According to r2SCAN, Al3Au8Ca3 (space group C2/m) has a ħω_p (intraband, unscreened) of 4.30 eV, a minimum unscreened plasma energy over polarizations of 3.60 eV, a lowest volume plasmon energy E_p of 11.43 eV, a localised surface plasmon Q factor (−ε_1/ε_2) for 633 nm light of 0.88, a solar absorptance α_s (opaque) of 30 % and a VLT (10 nm film) of 31 %.
According to r2SCAN, Pd3Mg9La (space group C2/m) has a bulk elastic modulus of 60 GPa.